| compound | symmetry | method | result |
|---|---|---|---|
| Cl6 K4 Mg1 | R-3c, No. 167 | r2SCAN+rVV10 shifted to the HSE06 gap | RI at 589 nm (polarization ⊥ c) 1.61; refractive index for 589 nm light polarised parallel to the c-axis 1.62 |
| Ce2 Rh1 Si3 | P6/mmm, No. 191 | r²SCAN | E_form -0.96 eV per atom |